Calculated properties

Nb3Si5C6Ge2 [P3m1] / HSE06 / calculated band gap Eg 0.00 eV
TiGeO4 [I-4m2] / AM05 / calculated band gap Eg 2.48 eV
Sc2O [P-3m1] / HSE12s / calculated band gap Eg 0.00 eV
SrMg2Sb2O8 [R-3], (0001)-plane biaxial strain: +2.25% / r2SCAN0 / calculated band gap Eg 4.63 eV
Pb2CdSn2S5 [R3m] / GW (G₀W₀@HSE06) / calculated band gap Eg 0.61 eV
Li2Si3O7 [Pbcm] / HSE06 / calculated band gap Eg 7.18 eV
Bi3InS6 [Cmc2_1] / PBEsol / calculated band gap Eg 1.43 eV
HfAuCuIn [F-43m] / HSE06 / calculated band gap Eg 0.00 eV
NiAs-type AlP, (11-20)-plane biaxial strain: -0.75% / PBEsol / calculated band gap Eg 0.00 eV; vs measured: unstrained AlP (phase not stated): band gap = 2.45 eV (approximate)
CoAg7 [Fm-3m], with the lattice vectors of CoPd7 / HSE06 / calculated band gap Eg 0.00 eV
C6H2F4 [P2_1/c], 6 GPa / rVV10 / calculated band gap Eg 3.44 eV
SrAg5 [F-43m] / r2SCAN / calculated band gap Eg 0.00 eV